Calculations on the Ag_Mg defect (13-fold site) in Mg2Hf2Pt3 (space group R3m) (1 in 8) with r²SCAN+SOC (remark: doubtful) yield a density of states N(E) averaged over approximately E_F ± 0.4 eV of 0.347 states/eV per atom.